Simulation summary

crystal; system; method; remark; result
otherwise unpassivated GaAs(110) surface; reaction C2H5* + H* → C2H6(g) (recombinative desorption) at two bonded surface atoms (Ga-C2H5 and As-H), 1.35 nm² surface cell; HSE06-D3(BJ)//r²SCAN+rVV10; not checked against measurements; "reaction energy (to the separated products) -0.06 eV; reaction energy (to the adsorbed products, before desorption) -0.38 eV; desorption energy of the gaseous product 0.32 eV"
reaction AlH(CH3)2I(a) + Cu(a) → Al(CH3)2I(a) + CuH(a) on Al/Cu-terminated (001) η2-CuAl (axis setting b < c < a); -; r²SCAN+rVV10//rev-vdW-DF2; this method puts whole depositions too far uphill; reaction energy (each species adsorbed separately) -0.80 eV
bare GaP(110) surface; "etch step (*P)2(*PH)GaF → the surface without it + GaF(g) (GaF leaving; once the site has reacted with 1 HF), 1.25 nm² surface cell"; rev-vdW-DF2//r²SCAN+rVV10; "not checked against measurements; it's only for a move to another site"; reaction energy (to the adsorbed products, before desorption) 1.51 eV
α-AlF3(01-12) at its fivefold-coordinated site; ligand transfer F* + GaCl3 → Cl* + GaFCl2, which hands Cl to a top Al atom (originally bonded to 5 F), 1.92 nm² surface cell; RPBE//r²SCAN+rVV10; "not checked against measurements; the ligand ends on another atom"; reaction energy (from the most strongly bound state found to the separated products) 1.03 eV
elementary step NH3* + * → NH2* + H* on NiAl(100) with Al termination; -; RPBE//rev-vdW-DF2; not checked against measurements; reaction energy (each species adsorbed separately) -0.87 eV
dissociation of adsorbed C2H4 into 2 adsorbed CH2 on the Al/Ru-terminated RuAl(110) surface; -; optB88-vdW//rev-vdW-DF2; not checked against measurements; reaction energy (each species adsorbed separately) 0.33 eV
reaction Hf(Cp)* → Hf(cyclo[CCHCHCHCH])* + H* on Hf/N-terminated HfN(100); -; r²SCAN+rVV10//rev-vdW-DF2; this method puts whole depositions too far uphill; reaction energy (each species adsorbed separately) -0.31 eV
dissociation of adsorbed SiI3N(CH3)2 into adsorbed N(CH3)2 and SiI3 on the Si-terminated Mo5Si3(110) surface; -; rev-vdW-DF2; not checked against measurements; reaction energy (each species adsorbed separately) -1.74 eV
reaction Mo(N(CH3)2)2* + H* → Mo(N(CH3)2)* + HN(CH3)2* on Mo/Si-terminated tetragonal MoSi2(110); -; RPBE//rev-vdW-DF2; this method puts whole depositions too far uphill; reaction energy (each species adsorbed separately) 0.03 eV
the reaction Al(dmap)* → Al* + dmap* on Al-terminated Ni2Al3(10-11); dmap: 1-dimethylamino-2-propoxide; rev-vdW-DF2; this method puts whole depositions too far uphill; reaction energy (each species adsorbed separately) -0.38 eV
OH* dissociation into H* and O* on C-covered Rh(211) (7.5 C atoms nm⁻²); surface cell area 1.07 nm²; optB88-vdW//rev-vdW-DF2; "not checked against measurements; the surface itself rearranges; the search may have missed a lower arrangement of the layer; may include a further rebuilding of the surface"; reaction energy (each species adsorbed separately) 0.15 eV
the reaction CH2C(O)O* + O* → CHC(O)O* + OH* on Ir(100); -; rev-vdW-DF2; not checked against measurements; reaction energy (each species adsorbed separately) -0.24 eV